Calculated properties

1. hexagonal Ti3Nb2Ge3 (P63/mcm): DFT-LDA net spin moment 0.0 μB per atom